isolated Cu adatom on Co(0001) under 1.5% biaxial tensile strain
functional: RPBE
adatom–Co bond length (shortest) at the lowest-barrier diffusion transition state: 2.38 angstrom
Δz from the clean surface's topmost atom, at the saddle point of the hop with the lowest activation energy: 1.95 angstrom
net atomic charge from Bader analysis at the saddle of the easiest hop: -0.01 e
abs(μ_spin) on the adatom (Hirshfeld, easiest-hop saddle): 0.06 Bohr magnetons